Simulation summary

With MACE-MPA-0 (machine-learned potential), we obtain for RhCo2NiAl4 [R-3m] a second-order elastic constant C44 of 76.38 GPa and a Poisson's ratio (Hill) of 0.293.

With PET-OMat-S (machine-learned potential), we obtain for the Pt-Cu compound Pt2Cu3 [P4/mmm] a second-order elastic constant C44 of 88.42 GPa and a Poisson's ratio (Hill) of 0.358.

With PET-OMat-S (machine-learned potential), we obtain for the Mg-Y-Ni compound MgY2Ni [P4/mmm] a second-order elastic constant C44 of 34.96 GPa and a Poisson's ratio (Hill) of 0.287.

With SevenNet-l3i5 (machine-learned potential), we obtain for Ti2Cr2AlC3 MAX phase a second-order elastic constant C44 of 71.87 GPa and a Poisson's ratio (Hill) of 0.295.